{"formula": "Hf2TiO6", "sg": "P42/mnm", "xc": "HSE", "calculated band gap [eV]": 4.31}
{"formula": "CsInTe2", "sg": "I4/mcm", "observed": "band gap = 2.16 eV", "xc": "DD-r2SCANH with spin-orbit coupling", "calculated band gap [eV]": 2.04}